[r2SCAN meta-GGA] Na3CaTa4N8 (R-3m): formation energy from the elements = -1.2 eV per atom
[r2SCAN meta-GGA] Sr2Pd4InGa (No. 15): formation energy from the elements = -0.7 eV per atom
[rev-vdW-DF2] Pt5PdTe6S6 (No. 8): formation energy from the elements = -0.3 eV per atom
[SevenNet-0 (machine-learned potential)] V5Pd (No. 12): formation energy from the elements = -0.1 eV per atom
[r2SCAN+D3(BJ)] Li2HOCl (No. 99), isolated sheet, thickness 1 layer: formation energy from the elements = -1.7 eV per atom
[SCAN] Cu7Ag (No. 187) (remark: doubtful: it includes the strain energy of another functional's geometry): formation energy from the elements = 0.1 eV per atom
[HSE06 hybrid DFT] Mn3IrRhSe8 (Cm) (remark: not the ground state): formation energy from the elements = -0.6 eV per atom
[MACE-MPA-0 (machine-learned potential)] LaTaGe (No. 129): formation energy from the elements = -0.5 eV per atom
[r2SCAN+SOC] TiRhCuSn (No. 216) (remark: doubtful: it includes the strain energy of another functional's geometry): formation energy from the elements = -0.5 eV per atom
[HSE06 hybrid DFT] MoIr2 (No. 62) (remark: doubtful: it includes the strain energy of another functional's geometry): formation energy from the elements = -0.4 eV per atom
[HSE06 hybrid DFT] Sc6TaO12 (No. 148) (remark: doubtful: it includes the strain energy of another functional's geometry): formation energy from the elements = -3.4 eV per atom
[r2SCAN meta-GGA] Nb2V3Ru3 (No. 65): formation energy from the elements = -0.3 eV per atom
[r2SCAN+rVV10] NbNiB2 (No. 62): formation energy from the elements = -0.7 eV per atom
[DFT (PBEsol)] MgCdZn2O4 (I-4m2): formation energy from the elements = -1.6 eV per atom
[DFT-LDA] Mo4Co3 (No. 191) (remark: doubtful: it includes the strain energy of another functional's geometry): formation energy from the elements = 0.0 eV per atom
[r2SCAN meta-GGA] K2NiF4-type dicalcium silicate: formation energy from the elements = -3.2 eV per atom; vs experiment: Ca2SiO4 (β (larnite), P21/c): formation enthalpy -2304.8 kJ/mol (298 K)
[MS1] Ta2Cr2MoFe (No. 12) (remark: doubtful: it includes the strain energy of another functional's geometry): formation energy from the elements = 0.1 eV per atom
[r2SCAN+D3(BJ)-ATM] keithconnite (Pd20Te7): formation energy from the elements = -0.3 eV per atom
[SevenNet-l3i5 (machine-learned potential)] La2YIn3Se4S2 (No. 2): formation energy from the elements = -1.4 eV per atom
[SCAN+rVV10] LaNi2In (No. 166) (remark: doubtful: it includes the strain energy of another functional's geometry): formation energy from the elements = -0.4 eV per atom
[DFT (PBEsol)] ScCr2Te4 (No. 12): formation energy from the elements = -0.5 eV per atom
[rVV10] NbPo2H (No. 160): formation energy from the elements = -0.2 eV per atom
[DFT-LDA] In2SiS2Se (No. 2) (remark: doubtful: it includes the strain energy of another functional's geometry): formation energy from the elements = -0.5 eV per atom
[HSE06 hybrid DFT] β-gadolinium molybdate (No. 113): formation energy from the elements = -2.5 eV per atom
[MS-PBEl] Ba4Pd2Au (No. 166) (remark: doubtful: it includes the strain energy of another functional's geometry): formation energy from the elements = -0.5 eV per atom
[r2SCAN+D3(BJ)] Cu4Sb4SeS3Te4 (No. 6) (remark: doubtful: it includes the strain energy of another functional's geometry): formation energy from the elements = -0.1 eV per atom
[HSE06+D3(BJ)] BiSb5Se6Te3 (Cm), sheet, 1 layer (remark: doubtful: it includes the strain energy of another functional's geometry): formation energy from the elements = -0.1 eV per atom
[r2SCAN meta-GGA] Pd2NiTe6 (No. 12): formation energy from the elements = -0.3 eV per atom
[HSE06 hybrid DFT] Ba3LiZn2Cd3Ga6 (No. 5) (remark: doubtful: it includes the strain energy of another functional's geometry): formation energy from the elements = -0.3 eV per atom
[HSE06 hybrid DFT] Mg8Pt2Bi3 (No. 65) (remark: doubtful: it includes the strain energy of another functional's geometry): formation energy from the elements = -0.4 eV per atom
[r2SCAN meta-GGA] SiGeSb2Se6 (No. 146) (remark: doubtful: it includes the strain energy of another functional's geometry): formation energy from the elements = -0.3 eV per atom
[WC] nickel monosilicide (No. 59) (remark: doubtful: it includes the strain energy of another functional's geometry): formation energy from the elements = -0.5 eV per atom; vs experiment: NiSi (Pnma): formation enthalpy -89.6 kJ/mol (298 K)